Calculated properties

diamond cubic Si (Fd-3m), Al on Si's site next to interstitial C, charge -1, Cs symmetry by RPBE at r2SCAN's lattice => average C–Si bond length (3 bonds of the defect C, 64-site supercell, single k-point) 1.793 Å